Simulation summary

wurtzite AlN co-doped with Mg (8.33% of cation sites) and Ti (8.33% of cation sites) ((0001) film, -3% epitaxial strain, one Al40Mg4Ti4N48 SQS supercell, single-domain state) was studied in PBEsol (remark: not checked against measurements), where its elastic stiffness constant C11 equals 386 GPa, its elastic stiffness constant C12 equals 175 GPa, its elastic stiffness constant C13 equals 120 GPa, its elastic stiffness constant C33 equals 369 GPa and its elastic stiffness constant C44 equals 86 GPa.
wurtzite AlN with 41.7% Sc on the cation sublattice ((0001) film, +3% epitaxial strain, one Al28Sc20N48 SQS supercell, single-domain state) was studied in PBEsol (remark: not checked against measurements), where its elastic stiffness constant C11 equals 279 GPa, its elastic stiffness constant C12 equals 167 GPa, its elastic stiffness constant C13 equals 152 GPa, its elastic stiffness constant C33 equals 40 GPa and its elastic stiffness constant C44 equals 136 GPa.
Within r2SCAN+rVV10, polar o-ZrO2 with 6.25% of the cations replaced by Co and 3.12% of the O sites left vacant as compensation (at zero stress, single quasirandom Zr30Co2O62 supercell without domain walls, tensor axes: 1 long axis, 3 along P (P = 0 in fluorite)) (remark: not checked against measurements) is found to have an elastic stiffness constant C11 of 332 GPa, an elastic stiffness constant C22 of 357 GPa, an elastic stiffness constant C33 of 366 GPa, an elastic stiffness constant C23 of 123 GPa, an elastic stiffness constant C13 of 105 GPa and an elastic stiffness constant C12 of 130 GPa.
Within PBEsol, wurtzite Al0.75Sc0.25N with Y on 8.33% of the cation sites ((0001) film at +1% biaxial strain, one quasi-random Al32Sc12Y4N48 cell, single domain) (remark: not checked against measurements) is found to have an elastic stiffness constant C11 of 271 GPa, an elastic stiffness constant C12 of 140 GPa, an elastic stiffness constant C13 of 126 GPa, an elastic stiffness constant C33 of 182 GPa and an elastic stiffness constant C44 of 97 GPa.
Within HSE06, polar o-phase ZrO2 (Pca2_1) doped with Al on 6.25% of cation sites, with 1.56% of the O sites vacant for charge compensation and a further 3.12% vacant uncompensated (at zero stress, single quasirandom Zr30Al2O61 supercell without domain walls, tensor axes: 1 long axis, 3 along P (P = 0 in fluorite)) (remark: not checked against measurements) is found to have an elastic stiffness constant C11 of 329 GPa, an elastic stiffness constant C22 of 381 GPa, an elastic stiffness constant C33 of 380 GPa, an elastic stiffness constant C23 of 131 GPa, an elastic stiffness constant C13 of 103 GPa and an elastic stiffness constant C12 of 131 GPa.
Within HSE06, wurtzite ZnO co-doped with Na (8.33% of cation sites) and Ga (8.33% of cation sites) (zero external stress, random alloy modelled by one Zn40Na4Ga4O48 SQS, no domain walls) (remark: not checked against measurements) is found to have an elastic stiffness constant C11 of 194 GPa, an elastic stiffness constant C12 of 108 GPa, an elastic stiffness constant C13 of 93 GPa, an elastic stiffness constant C33 of 185 GPa and an elastic stiffness constant C44 of 41 GPa.
Within PBEsol, La,Ta-codoped polar orthorhombic HfO2 (Pca2₁) with 12.5% La and 12.5% Ta on the cation sites (at zero stress, single quasirandom Hf24La4Ta4O64 supercell without domain walls, tensor axes: 1 long axis, 3 along P (P = 0 in fluorite)) (remark: not checked against measurements; the polar phase is strongly distorted) is found to have an elastic stiffness constant C11 of 194 GPa, an elastic stiffness constant C22 of 336 GPa, an elastic stiffness constant C33 of 318 GPa, an elastic stiffness constant C23 of 120 GPa, an elastic stiffness constant C13 of 60 GPa and an elastic stiffness constant C12 of 83 GPa.
Zn,Mo-codoped polar orthorhombic ZrO2 (Pca2₁) with 3.12% Zn and 3.12% Mo on the cation sites (at zero stress, single quasirandom Zr30ZnMoO64 supercell without domain walls, tensor axes: 1 long axis, 3 along P (P = 0 in fluorite)) was studied in HSE06 (remark: not checked against measurements), where its elastic stiffness constant C11 equals 259 GPa, its elastic stiffness constant C22 equals 369 GPa, its elastic stiffness constant C33 equals 369 GPa, its elastic stiffness constant C23 equals 118 GPa, its elastic stiffness constant C13 equals 67 GPa and its elastic stiffness constant C12 equals 95 GPa.
Within LDA, polar orthorhombic (Pca21) ZrO2 with Gd on 12.5% of the cation sites and compensating vacancies on 3.12% of the O sites ((111) film at 0% biaxial strain, one quasi-random Zr28Gd4O62 cell, single domain, axis 1 the long one and 3 along the polarization as counted from fluorite) (remark: not checked against measurements; a more distorted form of the stress-free polar phase is lower) is found to have an elastic stiffness constant C11 of 299 GPa, an elastic stiffness constant C22 of 374 GPa, an elastic stiffness constant C33 of 387 GPa, an elastic stiffness constant C23 of 144 GPa, an elastic stiffness constant C13 of 128 GPa and an elastic stiffness constant C12 of 148 GPa.
Within HSE06, wurtzite GaN with 41.7% Er on the cation sublattice (zero external stress, random alloy modelled by one Ga28Er20N48 SQS, no domain walls) (remark: not checked against measurements) is found to have an elastic stiffness constant C11 of 228 GPa, an elastic stiffness constant C12 of 120 GPa, an elastic stiffness constant C13 of 116 GPa, an elastic stiffness constant C33 of 192 GPa and an elastic stiffness constant C44 of 64 GPa.
Within r2SCAN+rVV10, polar orthorhombic (Pca21) HfO2 with Lu on 18.8% of the cation sites and compensating vacancies on 4.69% of the O sites (stress-free, one quasi-random Hf26Lu6O61 cell, single domain, axis 1 the long one and 3 along the polarization as counted from fluorite) (remark: not checked against measurements; the polar phase is strongly distorted; a more distorted form of the stress-free polar phase is lower) is found to have an elastic stiffness constant C11 of 328 GPa, an elastic stiffness constant C22 of 418 GPa, an elastic stiffness constant C33 of 407 GPa, an elastic stiffness constant C23 of 138 GPa, an elastic stiffness constant C13 of 101 GPa and an elastic stiffness constant C12 of 135 GPa.
polar o-Hf0.5Zr0.5O2 with 6.25% of the cations replaced by Sc and 1.56% of the O sites left vacant as compensation (ε_biax = -1%, (111) film, one Hf15Zr15Sc2O63 SQS, monodomain, axes: 1 long, 3 along P (P = 0 in fluorite)) was studied in PBEsol (remark: not checked against measurements), where its elastic stiffness constant C11 equals 388 GPa, its elastic stiffness constant C22 equals 384 GPa, its elastic stiffness constant C33 equals 383 GPa, its elastic stiffness constant C23 equals 134 GPa, its elastic stiffness constant C13 equals 127 GPa and its elastic stiffness constant C12 equals 162 GPa.
Within LDA, wurtzite ZnO with Mg on 50% of the cation sites, with the dopants filling adjacent basal planes in turn (stress-free, Zn24Mg24O48 cell, single domain) (remark: not checked against measurements) is found to have an elastic stiffness constant C11 of 214 GPa, an elastic stiffness constant C12 of 125 GPa, an elastic stiffness constant C13 of 110 GPa, an elastic stiffness constant C33 of 185 GPa and an elastic stiffness constant C44 of 45 GPa.
polar orthorhombic (space group No. 29) Hf0.5Zr0.5O2 with Si on 6.25% of cation sites and uncompensated V_O on 3.12% of the O sublattice (at zero stress, single quasirandom Hf15Zr15Si2O62 supercell without domain walls, tensor axes: 1 long axis, 3 along P (P = 0 in fluorite)) was studied in HSE06 (remark: not checked against measurements; the polar phase is strongly distorted), where its elastic stiffness constant C11 equals 255 GPa, its elastic stiffness constant C22 equals 369 GPa, its elastic stiffness constant C33 equals 362 GPa, its elastic stiffness constant C23 equals 115 GPa, its elastic stiffness constant C13 equals 60 GPa and its elastic stiffness constant C12 equals 102 GPa.
Within PBEsol, polar o-Hf0.5Zr0.5O2 with 6.25% of the cations replaced by Mn and 3.12% of the O sites left vacant as compensation (at zero stress, single quasirandom Hf15Zr15Mn2O62 supercell without domain walls, tensor axes: 1 long axis, 3 along P (P = 0 in fluorite)) (remark: not checked against measurements) is found to have an elastic stiffness constant C11 of 340 GPa, an elastic stiffness constant C22 of 353 GPa, an elastic stiffness constant C33 of 360 GPa, an elastic stiffness constant C23 of 124 GPa, an elastic stiffness constant C13 of 110 GPa and an elastic stiffness constant C12 of 135 GPa.
polar o-HfO2 with 3.12% of the cations replaced by Ba and 1.56% of the O sites left vacant as compensation (ε_biax = +2%, (001) film, one Hf31BaO63 SQS, monodomain, axes: 1 long, 3 along P (P = 0 in fluorite)) was studied in r2SCAN+rVV10 (remark: not checked against measurements), where its elastic stiffness constant C11 equals 246 GPa, its elastic stiffness constant C22 equals 351 GPa, its elastic stiffness constant C33 equals 347 GPa, its elastic stiffness constant C23 equals 102 GPa, its elastic stiffness constant C13 equals 64 GPa and its elastic stiffness constant C12 equals 69 GPa.